Task: estimate the PBEsol on r²SCAN+rVV10 geometries result for a wurtzite-structured AlN(0001) thin film with ruthenium (0001) top and bottom electrodes shorted together (8 cation planes thick, hcp Ru strained to fit the film, abrupt single-domain model, with 1/3 N removed for each outermost cation at its top interface, polarized toward the top interface) (remark: the same calculation in HSE06 missed its lab check; a band edge may be pinned at the Fermi level).
Answer: EC − EF at the interface that the polarisation points away from 2.43 eV, Φn (P pointing toward the interface) 0.18 eV, p-type Schottky barrier with polarisation pointing away from the interface 1.71 eV and hole Schottky barrier height with polarization pointing toward the interface 3.96 eV

Task: estimate the LDA on r²SCAN+rVV10 geometries result for a hexagonal wurtzite Al0.67Sc0.33N(0001) slab between the Ti-terminated (111) surfaces of two TiN electrodes shorted together (8 cation planes thick, ordered alloy with zigzag chains of the rarer cation, rock-salt TiN strained to fit the film, abrupt single-domain model, with Hf in place of all the outermost cations at its top interface, polarized toward the top interface) (remark: the same calculation in HSE06 missed its lab check; the electrode is strained by up to 5.6%).
Answer: EC − EF at the interface that the polarisation points away from 0.33 eV, Φn (P pointing toward the interface) 0.65 eV, p-type Schottky barrier with polarisation pointing away from the interface 2.38 eV and hole Schottky barrier height with polarization pointing toward the interface 2.06 eV

Q: What does LDA on r²SCAN+rVV10 geometries give for ferroelectric orthorhombic (Pca2_1) Hf0.5Zr0.5O2(001) sandwiched between RuAl(110) electrodes under short-circuit conditions (8 cation planes thick, ordered alloy, CsCl-type RuAl strained to fit the film, abrupt single-domain model, polarization counted from cubic fluorite, with 1/2 O added and 1/2 H added for each outermost cation at its top interface, polarized toward the top interface) (remark: the same calculation in HSE06 missed its lab check)?
A: The EC − EF at the interface that the polarisation points away from is 1.33 eV, the Φn (P pointing toward the interface) is 1.58 eV, the p-type Schottky barrier with polarisation pointing away from the interface is 2.66 eV and the hole Schottky barrier height with polarization pointing toward the interface is 2.40 eV.

Task: estimate the RPBE on r²SCAN+rVV10 geometries result for a short-circuited Ir(001)/PbTiO3(001)/Ir(001) capacitor with a tetragonal P4mm film (thickness 16 cation planes, TiO2 at the lower interface and PbO at the upper, fcc Ir at the film's in-plane lattice constant, abrupt interfaces, one domain, P↑ pointing at the top interface) (remark: the same calculation in HSE06 missed its lab check).
Answer: EC − EF at the interface that the polarisation points away from 0.58 eV, Φn (P pointing toward the interface) 0.82 eV, p-type Schottky barrier with polarisation pointing away from the interface 1.22 eV and hole Schottky barrier height with polarization pointing toward the interface 0.98 eV

Task: estimate the TASK on r²SCAN+rVV10 geometries result for (111)-oriented polar orthorhombic HfO2 (space group Pca2_1) between short-circuited (0001)-oriented ruthenium electrodes (6 cation planes thick, hcp Ru strained to fit the film, abrupt single-domain model, polarization counted from cubic fluorite, with 1/2 O removed and 1/2 N added for each outermost cation at its top interface, polarized toward the top interface) (remark: the same calculation in HSE06 missed its lab check).
Answer: EC − EF at the interface that the polarisation points away from 2.53 eV, Φn (P pointing toward the interface) 2.38 eV, p-type Schottky barrier with polarisation pointing away from the interface 3.28 eV and hole Schottky barrier height with polarization pointing toward the interface 3.43 eV

Task: estimate the PBEsol on r²SCAN+rVV10 geometries result for (001)-oriented polar orthorhombic ZrO2 (space group Pca2_1) between short-circuited (110)-oriented tungsten electrodes (8 cation planes thick, bcc W strained to fit the film, abrupt single-domain model, polarization counted from cubic fluorite, with 1/2 O removed for each outermost cation at its top interface, polarized toward the top interface) (remark: the same calculation in HSE06 missed its lab check).
Answer: EC − EF at the interface that the polarisation points away from 1.28 eV, Φn (P pointing toward the interface) 1.11 eV, p-type Schottky barrier with polarisation pointing away from the interface 2.58 eV and hole Schottky barrier height with polarization pointing toward the interface 2.74 eV

Q: What does PBEsol on r²SCAN+rVV10 geometries give for a shorted capacitor of wurtzite Al0.67Sc0.33N (0001) on Pt(111) and under Ti(0001) (8 cation planes thick, ordered alloy with zigzag chains of the rarer cation, fcc Pt and hcp Ti strained to fit the film, single domain, polarized away from the top interface) (remark: the same calculation in HSE06 missed its lab check; an electrode reconstructed; an interface reacted)?
A: The EC − EF at the interface that the polarisation points away from is 0.88 eV, the Φn (P pointing toward the interface) is 1.96 eV, the p-type Schottky barrier with polarisation pointing away from the interface is 2.13 eV and the hole Schottky barrier height with polarization pointing toward the interface is 1.05 eV.

Q: What does PBEsol on r²SCAN+rVV10 geometries give for a polar Pca2_1 ZrO2(001) slab between the Ti faces of two TiN(111) electrodes shorted together (8 cation planes thick, rock-salt TiN strained to fit the film, abrupt single-domain model, polarization counted from cubic fluorite, with 1 O added for each outermost cation at its top interface, polarized away from the top interface) (remark: the same calculation in HSE06 missed its lab check)?
A: The EC − EF at the interface that the polarisation points away from is 1.13 eV, the Φn (P pointing toward the interface) is 0.50 eV, the p-type Schottky barrier with polarisation pointing away from the interface is 2.74 eV and the hole Schottky barrier height with polarization pointing toward the interface is 3.36 eV.

Task: estimate the TASK on r²SCAN+rVV10 geometries result for a shorted capacitor of tetragonal (P42/nmc) ZrO2 (100) between O-ended RuO2(100) electrodes (8 cation planes thick, clamped to the polar phase's lattice, pseudocubic indices, fourfold axis in the plane along the polar phase's long axis, rutile RuO2 strained to fit the film, single domain) (remark: the same calculation in HSE06 missed its lab check; an electrode reconstructed; an interface reacted; sensitive to spin).
Answer: average electron Schottky barrier of the top and bottom interfaces 3.14 eV and ΦBp (mean of top and bottom interfaces) 2.16 eV

Task: estimate the PBEsol on r²SCAN+rVV10 geometries result for a slab of hexagonal wurtzite Al0.86Sc0.14N(0001) in contact on both sides with the W-terminated surface of short-circuited WN(0001) electrodes (t = 8 cation layers, ordered zigzag chains of minority cations, WN (NiAs type) strained to film, monodomain, abrupt interfaces) (remark: the same calculation in HSE06 missed its lab check).
Answer: EC − EF at the interface that the polarisation points away from 1.10 eV, Φn (P pointing toward the interface) 1.81 eV, p-type Schottky barrier with polarisation pointing away from the interface 2.31 eV and hole Schottky barrier height with polarization pointing toward the interface 1.61 eV

Task: estimate the r²SCAN+rVV10 result for a polar Pca2_1 Hf0.5Zr0.5O2(001) slab between the Ti faces of two TiN(111) electrodes shorted together (thickness 8 cation planes, ordered alloy, rock-salt TiN strained to the film's in-plane lattice, abrupt single-domain, P relative to the cubic fluorite reference, Nb in place of the metal of the top interface's first electrode plane, P oriented toward the top interface) (remark: the same calculation in HSE06 missed its lab check).
Answer: EC − EF at the interface that the polarisation points away from 1.02 eV, Φn (P pointing toward the interface) 1.83 eV, p-type Schottky barrier with polarisation pointing away from the interface 3.60 eV and hole Schottky barrier height with polarization pointing toward the interface 2.80 eV

Q: What does LDA on r²SCAN+rVV10 geometries give for a hexagonal wurtzite ZnO(0001) slab between the C-terminated (111) surfaces of two TiC electrodes shorted together (tFE = 8 cation layers, TiC (rock salt) strained to the FE, abrupt interfaces, single domain) (remark: the same calculation in HSE06 missed its lab check; the electrode is strained by up to 5.7%; an electrode reconstructed; sensitive to the k-mesh; a band edge is near the Fermi level in r2SCAN+rVV10, so carriers may spill into the film)?
A: The EC − EF at the interface that the polarisation points away from is -1.29 eV, the Φn (P pointing toward the interface) is -0.50 eV, the p-type Schottky barrier with polarisation pointing away from the interface is 2.05 eV and the hole Schottky barrier height with polarization pointing toward the interface is 1.25 eV.